Calculated properties

- α-quartz SiO2 [No. 154], Zr–O defect pair (Zr_Si–O_i), μ_tot(q = -1) = 1 μB, μ_tot(q = -2) = 0 μB, q = -1 in a metastable atomic configuration: HISS (remark: such values missed their lab check) vertical luminescence energy for conduction-band electron capture, initial defect charge -1 1.98 eV, E_abs for electron photoemission to the conduction band from q = -2 (vertical) 6.13 eV, photon energy of vertical emission on hole capture at charge -2, if radiative 2.85 eV, vertical photoionisation energy for hole release from charge state -1 6.99 eV